Formula; Case; Method; Remark; Reaction energy for nitrogen transfer from the film into the electrode [eV]
a shorted capacitor of wurtzite AlN (0001) between WSi2(110) electrodes; 8 cation planes thick, tetragonal WSi2 strained to fit the film, abrupt single-domain model, polarized from bottom to top, with one N moved from the film's outermost layer into the electrode at the bottom interface, one per 75 Å², neutral cell; RPBE on r²SCAN+rVV10 geometries; "not checked against measurements; an electrode reconstructed"; 2.82
(0001)-oriented wurtzite Al0.67Sc0.33N between short-circuited ruthenium-terminated RuAl(001) electrodes; 8 cation planes thick, ordered alloy with zigzag chains of the rarer cation, CsCl-type RuAl strained to fit the film, abrupt single-domain model, polarized from bottom to top, with one N moved from the film's outermost layer into the electrode at the bottom interface, one per 83 Å², neutral cell; PBEsol with a finer k-mesh on r²SCAN+rVV10 geometries; "not checked against measurements; the electrode is strained by up to 5.5%"; 1.68
a shorted capacitor of wurtzite Al0.67Sc0.33N (0001) between Ti-ended TiN(111) electrodes; 8 cation planes thick, ordered alloy with zigzag chains of the rarer cation, rock-salt TiN strained to fit the film, abrupt single-domain model, polarized from bottom to top, with one N moved from the film's outermost layer into the electrode at the bottom interface, one per 55 Å², neutral cell; PBEsol on r²SCAN+rVV10 geometries; "not checked against measurements; the electrode is strained by up to 5.6%"; 8.17